First-principles data

With r2SCAN+U, we obtain for F5O7V4 (#1) a calculated least direct gap of 1.22 eV.
Calculations on SbSe3Te (010) (#11) with r2SCAN+rVV10 (remark: perhaps lowered by a distortion) yield a surface energy of 0.16 J/m².
Calculations on KSr6 (41-50) (#148) with r2SCAN meta-GGA yield a surface energy of 0.30 J/m².
With r2SCAN+rVV10, we obtain for chalcopyrite cadmium germanium arsenide (#122) a net magnetic moment of 0.00 μB per atom.
Calculations on MgO20V8 (#6) with r2SCAN+rVV10 (remark: the magnetic order is undecided) yield a largest atomic moment of 0.40 μB, a magnetisation of 0.07 T and a lead of parallel spins over the best other order of 0.0 meV per magnetic atom.
With r2SCAN meta-GGA, we obtain for the (0001) surface of Y5Pt3 (P63/mcm) a work function of 2.89 eV.
Calculations on YPdAl4Ge2 (R-3m) with r2SCAN, intrinsic part, bands filled at 300 K yield a spin Hall conductivity in r2SCAN with the spin along its own flow of 21 ħ/e S/cm and a spin Hall conductivity in r2SCAN of 6 ħ/e S/cm.
Calculations on GaRhSc2 (#225) (spin-orbit: if heavy) with r2SCAN meta-GGA yield a phonon-limited resistivity at 300 K along the best direction in r2SCAN, with any correction for spin-orbit coupling of 24.63 μΩ cm, a ratio of the highest to the lowest resistivity by direction in r2SCAN, with any correction for spin-orbit coupling of 1.00, a phonon-limited resistivity at 77 K by Ziman's formula in r2SCAN, with any correction for spin-orbit coupling of 5.10 μΩ cm, a rise of the phonon-limited resistivity with temperature at 300 K in r2SCAN, with any correction for spin-orbit coupling of 0.347 % per K, a Drude lifetime of the electrons at 300 K in r2SCAN, with any correction for spin-orbit coupling of 7.1 fs and a plasma energy in r2SCAN of 5.29 eV.
Calculations on Sc4Zn (#12) with DFT (PBEsol) yield a formation energy of -0.12 eV per atom.
Calculations on As3Cd2Ge2P (#5) with a fit to the RPA's screening (on r2SCAN's bands) yield an inverse range of the screening of 1.19 Å⁻¹.
With Boltzmann equation in PET-OMat, on a structure that the potential relaxed and DFT didn't, we obtain for As2CaF2O8V2 (#5) (temperature: 300) (remark: without scattering by spins) a lattice thermal conductivity along b at 300 K by the Boltzmann equation in a learned potential of 2.59 W/(m K) and a lattice thermal conductivity along c at 300 K by the Boltzmann equation in a learned potential of 1.84 W/(m K).
With r2SCAN meta-GGA, we obtain for Nb5Ti (#12) a shear modulus of 26 GPa and a Young's modulus of 74 GPa.
With r2SCAN+rVV10, we obtain for La4O2Si (#63) a volume of 22.4 Å³ per atom.
With AMSET without the carriers' screening of phonons (r2SCAN's bands fitted to HSE06's, with spin-orbit coupling), we obtain for Rh2S3Sn3 (#148) a share of polar phonons in the pure crystal's scattering of holes at 600 K of 98 %, a ratio of the best axis's peak power factor with holes at 600 K by AMSET to the worst axis's at that doping of 1.2, a peak power factor with holes at 600 K by AMSET along the best axis of 10.9 μW/(cm K²), a conductivity with 10¹⁹ holes per cm³ at 600 K by AMSET of 171 S/cm and a mobility with 10¹⁹ holes per cm³ at 600 K by AMSET of 106 cm²/(V s).
With HSE06 hybrid DFT, we obtain for CaV4S8 (Cm) a calculated least direct gap of 1.05 eV.
With r2SCAN meta-GGA, we obtain for B2 CaPd a density of 5.65 g/cm³, an energy above competing phases of 11 meV/atom, a cohesive energy of 3.75 eV/atom and a states at Fermi level of 0.33 per eV per atom.
Calculations on N3Sr3W (#176) with r2SCAN meta-GGA yield a bulk modulus of 61 GPa.
With DFT (PBEsol), we obtain for Er2Ni2Sn (#127) a spin polarisation of the current, negative for the minority spin of 0.00 %.
With r2SCAN meta-GGA, we obtain for ErGe2Ni2 (001) (#139) (spin-restricted) a surface energy of 1.52 J/m².
With r2SCAN meta-GGA, we obtain for Co8FeZr3 (#160) a bulk modulus of 173 GPa.
Calculations on Ti2SnC MAX phase (P63/mmc) with Ziman's formula (on r2SCAN's electron-phonon coupling, with PBEsol's spin-orbit correction) yield a rise of the phonon-limited resistivity with temperature at 300 K in r2SCAN, with any correction for spin-orbit coupling of 0.419 % per K.
With PBEsol, with HSE06's band energies, we obtain for Cd4OS3 (#215) an ambipolar mobility of 46 cm²/(V s).
With r2SCAN meta-GGA, we obtain for AgCaZn (#62) a shear modulus of 17 GPa and a Young's modulus of 46 GPa.
With r2SCAN meta-GGA, we obtain for NaAs (P212121) a lattice thermal conductivity in its best direction at 300 K by the Boltzmann equation in r2SCAN of 1.09 W/(m K).